Simulation summary

## O11 P2 Si1 Sn2 Tl4 (P21, No. 4)
r²SCAN results
ε∞ (r2SCAN): 4.00

## cubic dilithium sulfide
HSE06 results
theoretical Eg (direct): 5.40 eV

## Li2VO2N (C2/m)
HSE06 results
theoretical Eg (direct): 3.24 eV

## Br2 Cs1 Ge1 I1 (Amm2, No. 38)
r²SCAN results
high-frequency dielectric constant: 6.27

## Bi2 Se5 Sn2 (C2/m, No. 12)
r2SCAN+rVV10 results
lowest optical phonon frequency: 40 cm^-1
top of the phonon spectrum at Γ with the LO–TO correction applied: 166 cm^-1

## Mo1 Pa3 (Fm-3m, No. 225)
r²SCAN results
ρ_calc: 14.83 g/cm³
energy relative to competing phases: 283 meV atom⁻¹
cohesive energy: 5.91 eV per atom
total density of states (TDOS) at EF: 2.83 per eV per atom

## Ag7 Mg1 (I4/mmm, No. 139)
r²SCAN results
cell volume per atom: 17 A^3/atom

## Lu1 Os2 Si2 (I4/mmm, No. 139)
r²SCAN results
cell volume per atom: 16 A^3/atom

## β-zirconium nitride iodide
r2SCAN+D4 results
hole effective mass in the lightest direction: 0.53 mₑ
highest hole effective mass in any crystal direction: 3.85 mₑ
energy separation to the next band at the valence band maximum: 0.00 eV
average in-plane me*: 0.57 mₑ

## Ba1 N2 Zn2 (P-3m1, No. 164)
r²SCAN results
ρ_calc: 6.71 g/cm³
energy relative to competing phases: 133 meV atom⁻¹
cohesive energy: 3.21 eV per atom

## Al4 Au1 Pd1 (R-3m, No. 166)
r²SCAN results
minimum plasma energy over polarizations: 7.88 eV
flat-surface solar absorptance: 21 %
plasmonic figure of merit −ε′/ε″ at 633 nm: 4.90
reflectance R at λ = 633 nm: 90 %
visible light transmittance of a film 10 nm thick: 70 %

## La2 Po1 Sn1 (P63/mmc, No. 194), no spin
r²SCAN results
formation energy: -1.3 eV per atom

## Ac3AlN (Pm-3m)
r²SCAN results
total magnetic moment per atom: 0.0 μB/atom

## Cs2 N2 Ti1 (Ibam, No. 72)
r2SCAN+rVV10 results
cell volume per atom: 24 A^3/atom

## Br2 Lu1 (P-3m1, No. 164)
r2SCAN+rVV10 results
formation energy: -1.7 eV per atom

## Li3 Na1 Se4 Ti1 (P-43m, No. 215)
HSE06 results
theoretical electronic band gap: 3.1 eV